Computed values

aqueous-phase complex formation equilibrium [Ti(H2O)6]³⁺ + C2H3O2⁻ ⇄ [Ti(C2H3O2)(H2O)5]²⁺ + H2O, ligand, in any protonation state: acetate by LC-ωPBE-D3(BJ)/SMD//B3LYP-D4 with no outer waters (remark: the same calculation in ωB97M-V/SMD missed its lab check; the method's mean absolute error on like measurements is 10.4 log units) -> log10 of the association constant at 25 °C 13.8
[Sn(NH2OH)(H2O)4]²⁺ + NH2OH = [Sn(NH2OH)2(H2O)2]²⁺ + 2 H2O (aqueous), ligand, in any protonation state: hydroxylamine by PBE0-D3(BJ)/SMD//B3LYP-D4 with no outer waters (remark: the same calculation in ωB97M-V/SMD missed its lab check; the method's mean absolute error on like measurements is 10.0 log units) -> log10 of the association constant at 25 °C 4.9
the aqueous equilibrium [Ga(C5H7O2)(H2O)4]²⁺ + C5H7O2⁻ ⇌ [Ga(C5H7O2)2(H2O)2]⁺ + 2 H2O, ligand, in any protonation state: acetylacetonate by ωB97M-V/SMD//B3LYP-D4 with no outer waters (remark: this method missed its lab check; the method's mean absolute error on like measurements is 9.3 log units) -> log10 of the association constant at 25 °C 20.6, standard Gibbs energy of reaction (ΔrG°) at 25 °C -117.6 kJ/mol
the aqueous equilibrium [GeF2(H2O)] + F⁻ ⇌ [GeF3]⁻ + H2O by ωB97M-V/SMD//B3LYP-D4 with 12 explicit outer waters plus a DLPNO-CCSD(T) correction found without them (remark: the same calculation in ωB97M-V/SMD missed its lab check; the method's mean absolute error on like measurements is 2.3 log units) -> log10 of the association constant at 25 °C 3.9
the aqueous equilibrium [Fe(C3H4N2)2(H2O)4]³⁺ + C3H4N2 ⇌ [Fe(C3H4N2)3(H2O)3]³⁺ + H2O, ligand, in any protonation state: imidazole by r²SCAN-D4/SMD//B3LYP-D4 with no outer waters (remark: the same calculation in ωB97M-V/SMD missed its lab check; the method's mean absolute error on like measurements is 10.1 log units) -> log10 of the association constant at 25 °C 5.0
aqueous-phase complex formation equilibrium [Mo(H2O)6]³⁺ + H3SiO4⁻ ⇄ [Mo(H3SiO4)(H2O)5]²⁺ + H2O, ligand, in any protonation state: silicate by ωB97M-V/SMD//B3LYP-D4 with no outer waters (remark: this method missed its lab check; the method's mean absolute error on like measurements is 9.3 log units) -> log10 of the association constant at 25 °C 18.6, standard Gibbs energy of reaction (ΔrG°) at 25 °C -106.1 kJ/mol
aqueous equilibrium [Cr(SO4)(H2O)5]⁺ + SO4²⁻ ⇌ [Cr(SO4)2(H2O)4]⁻ + H2O, ligand, in any protonation state: sulfate by ωB97M-V/SMD//B3LYP-D4 with 12 explicit outer waters (remark: this method missed its lab check; the method's mean absolute error on like measurements is 2.5 log units; a structure keeps a stray imaginary mode) -> log10 of the association constant at 25 °C 4.4, standard Gibbs energy of reaction (ΔrG°) at 25 °C -25.3 kJ/mol
the aqueous equilibrium [NiBr(H2O)5]⁺ + Br⁻ ⇌ [NiBr2(H2O)4] + H2O by PBE0-D3(BJ)/SMD//B3LYP-D4 with no outer waters (remark: the same calculation in ωB97M-V/SMD missed its lab check; the method's mean absolute error on like measurements is 10.0 log units) -> log10 of the association constant at 25 °C 4.6